Calculated properties

1. high-temperature monoclinic bismuth orthophosphate: r2SCAN density 6.19 g/cm³, energy above competing phases -90 meV/atom, cohesive energy 4.93 eV/atom; vs expt.: density 6.323 g/cm³
2. Mg26CoO27 [Fm-3m]: r2SCAN density 3.74 g/cm³, energy above competing phases 6 meV/atom, cohesive energy 5.24 eV/atom
3. calcium palladium sulfide Ca15PdS16 [#139], spin-unpolarized: r2SCAN density 2.78 g/cm³, cohesive energy 4.86 eV/atom
4. Y-Mg-Ir compound Y2MgIr2 [#71]: r2SCAN density 9.32 g/cm³, cohesive energy 5.64 eV/atom, states at Fermi level 0.461 per eV per atom
5. Y2Ir2Cd [Immm]: r2SCAN density 10.49 g/cm³, energy above competing phases -35 meV/atom, cohesive energy 5.47 eV/atom, states at Fermi level 0.60 per eV per atom
6. ZrCu2Zn [Fm-3m]: r2SCAN+rVV10 density 8.15 g/cm³, energy above competing phases -2 meV/atom, cohesive energy 4.23 eV/atom, states at Fermi level 0.30 per eV per atom
7. zinc-blende ZnS [F-43m]: r2SCAN density 4.13 g/cm³, energy above competing phases -599 meV/atom, cohesive energy 3.19 eV/atom; vs expt.: density 4.087 g/cm³ (cubic, 298 K), cohesive energy 609 kJ/mol (zinc blende)
8. Ce-Mg-Ga compound CeMg2Ga2 [#123]: r2SCAN density 4.87 g/cm³, energy above competing phases 30 meV/atom, cohesive energy 3.06 eV/atom, states at Fermi level 0.50 per eV per atom